{"formula": "wurtzite ZnO", "sg": "P63mc", "case": "interstitial Mg, in the lowest form on its migration path", "xc": "HSE06", "remark": "a rival form or path lies close; not checked against measurements", "lowest principal value of the force dipole tensor at defect charge q = +2, Fermi level at the top of the valence band (positive when it dilates the crystal) [eV]": 7.0, "elastic dipole tensor, middle principal component, q = +2, EF at VBM, positive if the defect expands the lattice [eV]": 12.3, "P1 in the +2 charge state for EF = Ev (elastic dipole principal values ordered P1 ≥ P2 ≥ P3, positive for dilatation of the crystal) [eV]": 12.3}